Simulation summary

orthorhombic Nb₃WMo₆ [Amm2, orthorhombic] / r²SCAN (remark: doubtful) / mixing energy relative to W₂Mo₃ and Nb₂Mo₃ in the I4/mmm structure: -13.57 meV per atom